{"compound": "orthorhombic Ti2HfSiO8", "space_group": "Pmm2", "method": "DFT (PBEsol)", "formation energy [eV per atom]": -3.11}
{"compound": "fcc ruthenium metal", "method": "r²SCAN+rVV10", "density of states within about 0.2 eV of the Fermi level [states/eV per atom]": 1.027, "mean Fermi velocity [10⁵ m/s]": 7.112, "shear modulus (Hill average) [GPa]": 195.9, "Young's modulus (Hill average) [GPa]": 493.4, "elastic constant C11 [GPa]": 511.1, "elastic constant C12 [GPa]": 257.6, "observed": "Ru (P63/mmc): Young's modulus = 414 GPa (static); Ru (hcp, P63/mmc): shear modulus = 173 GPa (298 K, annealed)"}
{"compound": "monoclinic Ni3Co5Fe8", "space_group": "P2/m", "system": "(001)-plane biaxial strain: +1.6%", "method": "DFT (PBE)", "density of states within about 0.4 eV of the Fermi level [states/eV per atom]": 0.953, "spin polarisation near the Fermi level [%]": -66.94, "largest spin moment on one atom [μB]": 2.767, "energy relative to the unstrained cell [meV/atom]": 4.202, "mean in-plane stress, positive in tension [GPa]": 3.841}
{"compound": "tetragonal ordered Zr0.4Ti0.6N", "space_group": "I4/mmm", "system": "(001)-plane biaxial strain: -0.75%", "method": "DFT (PBE)", "volume [Å³ per atom]": 10.7}